Computed values

Crystal; System; Theory; Work function φ [eV]
TaSe2; sheet; PBEsol; 5.44